Simulation summary

* clean monoclinic ZrO2(-111) slab, surface Zr atom (bonded to 6 O, and to C of the adsorbate; 0.9 Å below the adsorbate-free surface's top heavy atom) beside intact adsorbed GaEt3, surface concentration Γ = 0.75 nm⁻²: HSE06 ΔSCF on r2SCAN+rVV10 geometries (remark: its lab check passed, but had no case like this; less sure for a transition metal in a compound) binding energy offset of the zirconium 3d5/2 photoemission peak from the substrate's own peak 0.06 eV